* Ag4Se2F [Cmcm]: r2SCAN ε2 at 0.5 eV excluding the intraband (Drude) term 1.3, ε2 at 0.75 eV excluding the intraband (Drude) term 5.8, ε2 at 1 eV excluding the intraband (Drude) term 7.7, ε2 at 1.25 eV excluding the intraband (Drude) term 10, ε2 at 1.5 eV excluding the intraband (Drude) term 5.5, ε2 at 2 eV excluding the intraband (Drude) term 2.7
* BBi2Hf6 [P-62m]: r2SCAN ε2 at 3 eV excluding the intraband (Drude) term 11, ε2 at 5 eV excluding the intraband (Drude) term 9.1
* Hf4In3Zr4 [Immm]: r2SCAN ε2 at 3 eV excluding the intraband (Drude) term 17, ε2 at 5 eV excluding the intraband (Drude) term 8.1
* ScRhSb2 [P-3m1]: r2SCAN ε2 at 3 eV excluding the intraband (Drude) term 14, ε2 at 5 eV excluding the intraband (Drude) term 11
* BaI4La [C2/c]: r2SCAN+rVV10 ε2 at 3 eV excluding the intraband (Drude) term 0.24, ε2 at 5 eV excluding the intraband (Drude) term 5.6
* B2LaRhRu [F222]: r2SCAN ε2 at 0.5 eV excluding the intraband (Drude) term 30, ε2 at 0.75 eV excluding the intraband (Drude) term 23, ε2 at 1 eV excluding the intraband (Drude) term 19, ε2 at 1.25 eV excluding the intraband (Drude) term 13, ε2 at 1.5 eV excluding the intraband (Drude) term 13, ε2 at 2 eV excluding the intraband (Drude) term 17
* Ge4Si2Sr3 [C2/m]: r2SCAN ε2 at 0.5 eV excluding the intraband (Drude) term 47, ε2 at 0.75 eV excluding the intraband (Drude) term 37, ε2 at 1 eV excluding the intraband (Drude) term 31, ε2 at 1.25 eV excluding the intraband (Drude) term 18, ε2 at 1.5 eV excluding the intraband (Drude) term 16, ε2 at 2 eV excluding the intraband (Drude) term 9.9
* Mn4RhTa5 [P4/mmm]: r2SCAN ε2 at 0.5 eV excluding the intraband (Drude) term 64, ε2 at 0.75 eV excluding the intraband (Drude) term 47, ε2 at 1 eV excluding the intraband (Drude) term 24, ε2 at 1.25 eV excluding the intraband (Drude) term 25, ε2 at 1.5 eV excluding the intraband (Drude) term 26, ε2 at 2 eV excluding the intraband (Drude) term 31
* CoPdSb4 [P2/m]: r2SCAN ε2 at 3 eV excluding the intraband (Drude) term 21, ε2 at 5 eV excluding the intraband (Drude) term 6.7
* Sc4Pt2In [P63/mmc]: r2SCAN ε2 at 0.5 eV excluding the intraband (Drude) term 73, ε2 at 0.75 eV excluding the intraband (Drude) term 63, ε2 at 1 eV excluding the intraband (Drude) term 44, ε2 at 1.25 eV excluding the intraband (Drude) term 30, ε2 at 1.5 eV excluding the intraband (Drude) term 19, ε2 at 2 eV excluding the intraband (Drude) term 10
* B4Ir4Mg [P4_2/nmc]: r2SCAN ε2 at 3 eV excluding the intraband (Drude) term 19, ε2 at 5 eV excluding the intraband (Drude) term 8.0
* CaIrMgSn [Cmc2_1]: r2SCAN ε2 at 3 eV excluding the intraband (Drude) term 10, ε2 at 5 eV excluding the intraband (Drude) term 5.8